Task: estimate the ωB97M-V/SMD//B3LYP-D4 result for the first transition state in the aqueous cleavage of the Si-O bond of Si(OSiH3)2(OH)-OSiH3 (a cluster model of SiO2) by water (helped by HF) (3 further explicit waters, etchant at 1 mol/L, associative path; at this point: Si-O forms).
Answer: Si(central)–O(leaving) Wiberg index 0.71, IAO charge on the central Si atom 1.90 e, leaving O atom charge (IAO) -1.01 e and Wiberg bond index of the forming Si–O bond 0.20

Task: estimate the ωB97M-V/SMD//B3LYP-D4 result for transition state 2 of the Si(OH)2F-OSi(OH)3 + H2F3⁻ reaction in aqueous solution (Si–O scission, cluster model of SiO2) (3 further explicit waters, etchant at 1 mol/L, associative path; at this point: H transfer).
Answer: Si(central)–O(leaving) Wiberg index 0.40, IAO charge on the central Si atom 1.97 e and leaving O atom charge (IAO) -0.91 e